formula & space group & system & method & remark & result \\
\hline
MgCu2GeSe4 & I-4 & - & PBEsol & - & atomic volume 22.3 Å^3/atom \\
Fe$_{2}$Rh$_{5}$Pt & I4/mmm & ε$_{biax}$ = +3% in the (001) plane & r2SCAN & - & length of lattice vector a 5.535 angstrom; unit cell dimension c 7.332 angstrom; ρ$_{calc}$ 12.14 g cm⁻³; average nearest-neighbor distance 2.681 angstrom; smallest first-neighbour distance of rhodium 2.681 angstrom; distance from rhodium to the furthest atom in its first coordination sphere 2.768 angstrom \\
C$_{7}$H$_{7}$Cl$_{2}$CuN$_{7}$ & P-1 & under an applied pressure of 1.5 GPa & r2SCAN & - & total magnetic moment per atom 0.04 μB per atom \\
TiMn$_{2}$Ga & Fm-3m & - & r2SCAN & doubtful & Debye temperature from elastic wave velocities 403.1 K \\
ZrS$_{2}$ & - & 2D slab, in the unit cell of SnS$_{2}$ & MS2 & - & reciprocal of the direction-averaged inverse hole effective mass 0.287 m₀ \\
LaVS4 & I41/a & - & revPBE0 & - & calculated minimum direct energy gap 2.434 eV \\
HfPd$_{4}$Al$_{3}$ & R-3m & ε$_{biax}$ = -2% in the (0001) plane & r2SCAN & - & out-of-plane strain normal to (0001) 2.739 % \\
MgHfRh4Zn2 & P4/mmm & - & PBEsol & - & density of states N(E) averaged over approximately E$_{F}$ ± 0.2 eV 0.351 states/eV per atom \\
CdZnHfSe$_{4}$ & I-4 & - & HSE06 & - & calculated minimum direct energy gap 2.973 eV; reciprocal of the direction-averaged inverse hole effective mass 1.108 m₀ \\
Ti$_{3}$V$_{2}$Mn$_{3}$ & Immm & - & PBEsol & - & density of states N(E) averaged over approximately E$_{F}$ ± 0.2 eV 0.965 states/eV per atom \\
RbKCdTe & F-43m & - & MGGAC & - & electron band mass 0.41 m₀ \\
Zn3Mg3Se2Te4 & Cm & - & SevenNet-l3i5 (machine-learned potential) & - & shear modulus (VRH average) 16.01 GPa; VRH-averaged elastic modulus E 42.50 GPa; ν$_{H}$ 0.328; polycrystalline longitudinal sound velocity 3.783 km s⁻¹; aggregate shear-wave velocity V$_{S}$ 1.915 km s⁻¹; Debye temperature from elastic wave velocities 206.3 K \\